Calculated properties

When a substitutional Os impurity at the Ti site (Os<sub>Ti</sub>) in tetragonal strontium titanium oxide [I4/mcm] (charge 0, spin 1, about C1 symmetry, nucleus: Ti with 6 O at 1.89 to 2.02 Å, 3.94 Å from the atom with the most spin) is calculated with DD-PBE0 on HSE06 geometries (remark: hardly checked against measurements for such a metal; some of the distortion may be the host's own), the A<sub>iso</sub>(⁴⁷Ti) is 1.08 MHz and the ⁴⁷Ti anisotropic hyperfine coupling b (A∥ = a + 2b) is -0.09 MHz. We ran PBEsol on HSE06 geometries on a substitutional Pd impurity at the Ti site (Pd<sub>Ti</sub>) in rutile titania (charge +2, spin 1, about Cs symmetry, nucleus: Ti with 6 O at 1.81 to 2.14 Å, 2.14 Å from the atom with the most spin) (remark: hardly checked against measurements for such a metal; a lower, rearranged state exists) and found that its A<sub>iso</sub>(⁴⁷Ti) is 1.87 MHz and its ⁴⁷Ti anisotropic hyperfine coupling b (A∥ = a + 2b) is -0.03 MHz. We ran HSE06 on Hf on Al's site next to Ti on Al's site in wurtzite AlN [P63mc] (charge -1, spin 3/2, about C1 symmetry, nucleus: Ti with 4 N at 2.07 to 2.18 Å, part of the defect and with the most spin) (remark: transition-metal guests' couplings missed their lab check; the ground state is unsure; much of the isotropic part may be the PAW potential's error; the orbital term is left out, and may be large) and found that its A<sub>iso</sub>(⁴⁷Ti) is 4.44 MHz.